Calculated properties

A (10-10)-oriented surface of wurtzite ZnO in P6₃mc (thickness t = 11.4 Å) was studied in GGA-PBE, where its nearest-neighbor distance averaged over all atoms equals 1.943 Å, its slab thickness between the outermost nuclei equals 9.463 Å and its shortest nearest-neighbor distance equals 1.865 Å.

A (10-10)-oriented surface of β-Ta₂N (thickness t = 13.7 Å) was studied in GGA-PBEsol, where its nearest-neighbor distance averaged over all atoms equals 2.106 Å, its slab thickness between the outermost nuclei equals 12.14 Å and its shortest nearest-neighbor distance equals 1.997 Å.

Within GGA-PBEsol, a (10-10)-oriented surface of hexagonal NaSnSb in P6₃mc (thickness t = 14.9 Å) is found to have a nearest-neighbor distance averaged over all atoms of 2.973 Å, a slab thickness between the outermost nuclei of 14.12 Å and a shortest nearest-neighbor distance of 2.833 Å.

Within GGA-PBEsol, the (10-10) surface of Mg6SeTe5 in P-3m1 (3.6 Å film) is found to have a nearest-neighbor distance averaged over all atoms of 2.655 Å, a slab thickness between the outermost nuclei of 3.609 Å and a shortest nearest-neighbor distance of 2.592 Å.

Within GGA-PBE, a (110)-oriented surface of tetragonal TaNbRu₂ in P4/mmm (thickness t = 4.3 Å) is found to have a nearest-neighbor distance averaged over all atoms of 2.617 Å, a slab thickness between the outermost nuclei of 2.143 Å and a shortest nearest-neighbor distance of 2.607 Å.

Within GGA-PBEsol, the (110) surface of VCo2Al in Fm-3m (4.0 Å film) is found to have a nearest-neighbor distance averaged over all atoms of 2.299 Å, a slab thickness between the outermost nuclei of 2.438 Å and a shortest nearest-neighbor distance of 2.231 Å.

Within PBE+D3(BJ), a sheet of Bi2InSbTe3Se3 in Cm (2 layers) is found to have a nearest-neighbor distance averaged over all atoms of 2.857 Å, a thickness d from the bottommost to the topmost atom of 17.13 Å and a mean interlayer spacing ⟨d⟩ of 9.786 Å.

The (110) surface of RuAl2 in I4/mmm (17.8 Å film) was studied in GGA-PBE, where its nearest-neighbor distance averaged over all atoms equals 2.577 Å, its slab thickness between the outermost nuclei equals 15.72 Å and its shortest nearest-neighbor distance equals 2.521 Å.

A (100)-oriented surface of monoclinic TiTaGe₂Si₂ in C2 (thickness t = 10.6 Å) was studied in GGA-PBEsol, where its nearest-neighbor distance averaged over all atoms equals 2.558 Å, its slab thickness between the outermost nuclei equals 8.986 Å and its shortest nearest-neighbor distance equals 2.515 Å.

Within PBE+D3(BJ), a two-dimensional structure of monoclinic Mo₂S₃Se in P2₁/m (2-layer) is found to have a nearest-neighbor distance averaged over all atoms of 2.421 Å, a thickness d from the bottommost to the topmost atom of 9.453 Å and a mean interlayer spacing ⟨d⟩ of 6.260 Å.

A two-dimensional structure of trigonal HfSeTe in P3m1 (2-layer) was studied in PBE+D3(BJ), where its nearest-neighbor distance averaged over all atoms equals 2.735 Å, its thickness d from the bottommost to the topmost atom equals 9.768 Å and its mean interlayer spacing ⟨d⟩ equals 6.394 Å.

Within GGA-PBEsol, a (11-20)-oriented surface of rhombohedral LiNbO₃ in R3c (thickness t = 7.7 Å) is found to have a nearest-neighbor distance averaged over all atoms of 1.878 Å, a slab thickness between the outermost nuclei of 7.936 Å and a shortest nearest-neighbor distance of 1.761 Å.

The (100) surface of Nb2S5 in C2 (7.8 Å film) was studied in GGA-PBE, where its nearest-neighbor distance averaged over all atoms equals 2.281 Å, its slab thickness between the outermost nuclei equals 6.373 Å and its shortest nearest-neighbor distance equals 2.144 Å.

The (100) surface of MnP-type ZrTe in Pnma (11.1 Å film) was studied in GGA-PBE, where its nearest-neighbor distance averaged over all atoms equals 2.918 Å, its slab thickness between the outermost nuclei equals 10.61 Å and its shortest nearest-neighbor distance equals 2.865 Å.

Within GGA-PBE, a (010)-oriented surface of orthorhombic GaAl₂PAs₂ in Imm2 (thickness t = 6.0 Å) is found to have a nearest-neighbor distance averaged over all atoms of 2.418 Å, a slab thickness between the outermost nuclei of 4.493 Å and a shortest nearest-neighbor distance of 2.385 Å.

Within GGA-PBE, a (100)-oriented surface of orthorhombic Pt₂GeSi in Pmn2₁ (thickness t = 3.7 Å) is found to have a nearest-neighbor distance averaged over all atoms of 2.457 Å, a slab thickness between the outermost nuclei of 2.994 Å and a shortest nearest-neighbor distance of 2.417 Å.

A (10-10)-oriented surface of wurtzite GaP (thickness t = 13.4 Å) was studied in GGA-PBE, where its nearest-neighbor distance averaged over all atoms equals 2.348 Å, its slab thickness between the outermost nuclei equals 11.64 Å and its shortest nearest-neighbor distance equals 2.270 Å.

A (110)-oriented surface of cubic GaAs (thickness t = 22.0 Å) was studied in r²SCAN, where its nearest-neighbor distance averaged over all atoms equals 2.444 Å, its slab thickness between the outermost nuclei equals 20.50 Å and its shortest nearest-neighbor distance equals 2.420 Å.

The (11-20) surface of CoPd in R-3m (8.0 Å film) was studied in GGA-PBE, where its nearest-neighbor distance averaged over all atoms equals 2.510 Å, its slab thickness between the outermost nuclei equals 6.852 Å and its shortest nearest-neighbor distance equals 2.388 Å.

The (100) surface of MgFeF4 in Cmmm (6.7 Å film) was studied in GGA-PBEsol, where its nearest-neighbor distance averaged over all atoms equals 1.963 Å, its slab thickness between the outermost nuclei equals 6.264 Å and its shortest nearest-neighbor distance equals 1.875 Å.

Within r²SCAN, a (10-10)-oriented surface of NiAs-type SnCu in P6₃/mmc (thickness t = 10.7 Å) is found to have a nearest-neighbor distance averaged over all atoms of 2.567 Å, a slab thickness between the outermost nuclei of 9.164 Å and a shortest nearest-neighbor distance of 2.478 Å.

Within r2SCAN+D3(BJ), a two-dimensional structure of monoclinic W₂Se₃S in Cm (2-layer) is found to have a nearest-neighbor distance averaged over all atoms of 2.467 Å, a thickness d from the bottommost to the topmost atom of 9.898 Å and a mean interlayer spacing ⟨d⟩ of 6.515 Å.

A (100)-oriented surface of matlockite-type SrFBr (thickness t = 6.3 Å) was studied in GGA-PBEsol, where its nearest-neighbor distance averaged over all atoms equals 2.653 Å, its slab thickness between the outermost nuclei equals 4.348 Å and its shortest nearest-neighbor distance equals 2.345 Å.

The (110) surface of rock-salt TiN in Fm-3m (8.9 Å film) was studied in GGA-PBEsol, where its nearest-neighbor distance averaged over all atoms equals 2.037 Å, its slab thickness between the outermost nuclei equals 7.400 Å and its shortest nearest-neighbor distance equals 1.982 Å.

A (11-20)-oriented surface of delafossite PdCoO₂ in R-3m (thickness t = 8.4 Å) was studied in GGA-PBEsol, where its nearest-neighbor distance averaged over all atoms equals 1.884 Å, its slab thickness between the outermost nuclei equals 7.008 Å and its shortest nearest-neighbor distance equals 1.824 Å.

A (001)-oriented surface of orthorhombic Cs₂Te in Pnma (thickness t = 11.4 Å) was studied in GGA-PBEsol, where its nearest-neighbor distance averaged over all atoms equals 3.656 Å, its slab thickness between the outermost nuclei equals 9.461 Å and its shortest nearest-neighbor distance equals 3.600 Å.

Within GGA-PBEsol, the (11-20) surface of MgCdS2 in P3m1 (4.1 Å film) is found to have a nearest-neighbor distance averaged over all atoms of 2.393 Å, a slab thickness between the outermost nuclei of 2.475 Å and a shortest nearest-neighbor distance of 2.370 Å.

Within DFT-LDA, a (11-20)-oriented surface of rhombohedral Ga₂GeTe in R3m (thickness t = 8.3 Å) is found to have a nearest-neighbor distance averaged over all atoms of 2.487 Å, a slab thickness between the outermost nuclei of 7.149 Å and a shortest nearest-neighbor distance of 2.412 Å.

Within r²SCAN, the (010) surface of Sr2PdO3 in Immm (7.9 Å film) is found to have a nearest-neighbor distance averaged over all atoms of 2.169 Å, a slab thickness between the outermost nuclei of 6.324 Å and a shortest nearest-neighbor distance of 1.973 Å.

A sheet of PbF4 in I4/mmm (2 layers) was studied in r2SCAN+D3(BJ), where its nearest-neighbor distance averaged over all atoms equals 2.036 Å, its thickness d from the bottommost to the topmost atom equals 7.818 Å and its mean interlayer spacing ⟨d⟩ equals 3.931 Å.

A sheet of TiSnSe4 in P21/m (1 layer) was studied in PBE+D3(BJ), where its nearest-neighbor distance averaged over all atoms equals 2.588 Å, its thickness d from the bottommost to the topmost atom equals 3.266 Å, its cell parameter a equals 3.683 Å and its lattice parameter b equals 12.84 Å.

Within GGA-PBE, the (11-20) surface of YScInN3 in P3m1 (8.4 Å film) is found to have a nearest-neighbor distance averaged over all atoms of 2.191 Å, a slab thickness between the outermost nuclei of 6.869 Å and a shortest nearest-neighbor distance of 2.049 Å.